According to r2SCAN+rVV10, Bi_6 cluster on monolayer MoTe2 (lowest heaped or upright form) has a shortest Bi-Bi distance within the cluster of 3.01 Å, a shortest distance to a surface Te atom of 3.79 Å, a net Bader charge on the cluster of 0.13 e, a net Hirshfeld spin moment on the cluster of 0.0 μB and an adhesion energy against the free cluster frozen in this shape (positive if bound) of 1.10 eV.